BeGeP2 (I-42d)
functional: AMSET without the carriers' screening of phonons (r2SCAN's bands fitted to HSE06's, with spin-orbit coupling)
electron mobility at 900 K (AMSET): 94 cm²/(V s)
maximum n-type power factor at 900 K (AMSET): 70.6 μW/(cm K²)
n-type Seebeck coefficient S (10¹⁹ cm⁻³, 900 K, AMSET): -437 uV/K
maximum figure of merit zT under electron doping at 900 K using an assumed lattice thermal conductivity: 1.86
second-best-axis μ_n at 900 K computed with AMSET: 112 cm²/(V s)
polar optical phonon scattering rate of electrons in the pure crystal at 900 K: 35.4 per ps

Zn2MgSe3 (Cc)
functional: AMSET without the carriers' screening of phonons (r2SCAN's bands fitted to HSE06's, with spin-orbit coupling)
electron mobility at 900 K (AMSET): 61 cm²/(V s)
maximum n-type power factor at 900 K (AMSET): 4.5 μW/(cm K²)
n-type Seebeck coefficient S (10¹⁹ cm⁻³, 900 K, AMSET): -217 uV/K
maximum figure of merit zT under electron doping at 900 K using an assumed lattice thermal conductivity: 0.32
second-best-axis μ_n at 900 K computed with AMSET: 60 cm²/(V s)
polar optical phonon scattering rate of electrons in the pure crystal at 900 K: 149.0 per ps

CuBaCl3 (Cmcm), temperature: 900, bands: hse06, carriers: electrons, doping: 19
functional: AMSET without the carriers' screening of phonons (r2SCAN's bands fitted to HSE06's, with spin-orbit coupling)
electron mobility at 900 K (AMSET): 3 cm²/(V s)
second-best-axis μ_n at 900 K computed with AMSET: 2 cm²/(V s)
Fröhlich scattering fraction for electrons in the impurity-free crystal at 900 K: 98 %
polar optical phonon scattering rate of electrons in the pure crystal at 900 K: 797.2 per ps
electron mobility at n = 10¹⁹ cm⁻³ and 900 K (AMSET): 3 cm²/(V s)
electron conductivity σ_n at 900 K (10¹⁹ electrons/cm³, AMSET): 4 S/cm

Zn3HgSe4 (Pmn21)
functional: AMSET without the carriers' screening of phonons (r2SCAN's bands fitted to HSE06's, with spin-orbit coupling)
electron mobility at 900 K (AMSET): 90 cm²/(V s)
maximum n-type power factor at 900 K (AMSET): 4.4 μW/(cm K²)
n-type Seebeck coefficient S (10¹⁹ cm⁻³, 900 K, AMSET): -185 uV/K
maximum figure of merit zT under electron doping at 900 K using an assumed lattice thermal conductivity: 0.31
second-best-axis μ_n at 900 K computed with AMSET: 88 cm²/(V s)
polar optical phonon scattering rate of electrons in the pure crystal at 900 K: 129.3 per ps